First-principles data

At the HSE06 level, a Ga atom (bonded to 3 O at 1.83 to 1.92 Å and 1 N at 1.91 Å; bonded to the added N; 0.5 Å into the amorphous InGaZn4O7 from the interface) at an O vacancy with added NH (charge 0; 1.2 Å into the amorphous InGaZn4O7 from the interface) in a stack of bilayer of a-HfO₂ on top of a-InGaZn₄O₇ (remark: one small model of the interface) shows an intrinsic-atomic-orbital (IAO) charge of Ga (ground state) of 0.90 e.
According to HSE06, a Ga atom (bonded to 4 N at 1.94 to 1.97 Å; 3.4 Å from the defect's centre; 3.9 Å into the GaN from the interface at the N face (000-1) of GaN) at interstitial H (charge +1; 5.2 Å into the GaN from the interface at the N face (000-1) of GaN) in a stack of SiO₂ on the polar planes of GaN (remark: one small model of the interface) has an intrinsic-atomic-orbital (IAO) charge of Ga (ground state) of 0.86 e.
According to HSE06, a Ga atom (bonded to 4 N at 1.89 to 2.32 Å and 1 H at 1.94 Å; bonded to the added H; 6.0 Å into the Al0.25Ga0.75N from the interface at the Ga face (0001) of GaN) at interstitial H (charge +1; 4.9 Å into the Al0.25Ga0.75N from the interface at the N face (000-1) of GaN) in a stack of Al₀.₂₅Ga₀.₇₅N/GaN(0001) with the Al₀.₂₅Ga₀.₇₅N coherently strained to the substrate (remark: one small model of the interface; the alloy is an ordered stand-in) has an intrinsic-atomic-orbital (IAO) charge of Ga (ground state) of 0.85 e.
At the HSE06 level, a Ga atom (bonded to 6 O at 1.87 to 2.12 Å; 2.5 Å into the β-Ga2O3 from the interface) in a stack of non-crystalline SiO₂ on the (2̄01) plane of beta-phase Ga₂O₃ (remark: one small model of the interface) shows an intrinsic-atomic-orbital (IAO) charge of Ga (ground state) of 1.12 e.
According to HSE06, a Ga atom (bonded to 3 N at 1.87 Å; 2.2 Å from the defect's centre; 1.3 Å into the GaN from the interface at the Ga face (0001) of GaN) at an O vacancy (charge +2; 0.8 Å into the amorphous Al2O3 from the interface at the Ga face (0001) of GaN) in a stack of Al₂O₃ on (0001)-oriented GaN (remark: one small model of the interface; the glass has partly ordered; includes a wider rearrangement of the stack) has an intrinsic-atomic-orbital (IAO) charge of Ga (ground state) of 0.95 e.
At the HSE06 level, a Ga atom (bonded to 6 O at 1.94 to 2.08 Å; 7.0 Å into the β-Ga2O3 from the interface) in a stack of non-crystalline Al₂O₃ on the (2̄01) plane of beta-phase Ga₂O₃ (remark: one small model of the interface; the glass has partly ordered) shows an intrinsic-atomic-orbital (IAO) charge of Ga (ground state) of 1.12 e.
According to HSE06, a Ga atom (bonded to 4 As at 2.48 to 2.49 Å; 9.1 Å into the In0.5Ga0.5As from the interface) in a stack of Al₂O₃ on (110)-oriented In₀.₅Ga₀.₅As (remark: one small model of the interface; the alloy is an ordered stand-in) has an intrinsic-atomic-orbital (IAO) charge of Ga (ground state) of 0.10 e.
According to HSE06, a Ga atom (bonded to 4 As at 2.49 Å; 8.1 Å into the In0.5Ga0.5As from the interface) in a stack of In₀.₅Ga₀.₅As/InP(001) with the In₀.₅Ga₀.₅As coherently strained to the substrate (remark: one small model of the interface; the alloy is an ordered stand-in) has an intrinsic-atomic-orbital (IAO) charge of Ga (ground state) of 0.11 e.